1. monoclinic Li4RhTiO6 (C2, No. 5): DFT-r2SCAN electron mass (along b) 8.4 m_e, electron mass (along a) 10 m_e
2. tetragonal Cs2AgCu2F7 (I4/mmm, No. 139): DFT-HSE06 sizes of the largest moments within atomic spheres (Cu) 0.83 μB
3. tetragonal Nb3WMo4 (P4/mmm, No. 123): DFT-r2SCAN nearest neighbours (W–Mo) 2.75 Å, nearest neighbours (Nb–Mo) 2.77 Å
4. C10H8Br4N2Pt (Pc): r2SCAN+rVV10 formation energy -0.11 eV per atom
5. orthorhombic La2Ru5B4 (Fmmm, No. 69): DFT-r2SCAN elastic constant (C11) 309 GPa, elastic constant (C12) 138 GPa, elastic constant (C13) 87.4 GPa, elastic constant (C22) 260 GPa, elastic constant (C23) 144 GPa, elastic constant (C33) 306 GPa
6. cubic TaFe5 (F-43m, No. 216): DFT-r2SCAN permittivity at 633 nm (ε1) -0.59, permittivity at 633 nm (ε2) 32
7. monoclinic Zr2NiAl2 (C2/c, No. 15): DFT-r2SCAN permittivity at 633 nm (ε1) 0.64, permittivity at 633 nm (ε2) 15
8. monoclinic Ag3OsBr2Cl6 (C2/m, No. 12): r2SCAN+rVV10 shifted to the HSE06 gap refractive index at long wavelengths 3.53, electronic permittivity 12.5, refractive index at 589 nm 1.86, birefringence at long wavelengths 1.399, birefringence at 589 nm 1.282, onset of direct absorption at 1 per μm 0.70 eV
9. CaY3Se4 (I4/mmm): DFT-r2SCAN elastic constant (C11) 184 GPa, elastic constant (C12) 25.0 GPa, elastic constant (C13) 19.9 GPa, elastic constant (C33) 187 GPa, elastic constant (C44) 25.4 GPa, elastic constant (C66) 24.5 GPa
10. tetragonal ScMg2Ni (I4/mmm, No. 139): DFT-r2SCAN mean Bader charge (Sc) 1.34 e, mean Bader charge (Mg) 0.58 e, mean Bader charge (Ni) -2.49 e
11. rhombohedral FrK2Au3Sb2 (R-3m, No. 166): r2SCAN+rVV10 energy above hull 0.0 meV/atom, density 7.46 g/cm³, formation energy with spin-orbit coupling -0.512 eV/atom
12. monoclinic NiBiAs (P2_1/c, No. 14): DFT-HSE06 calculated band gap 0.00 eV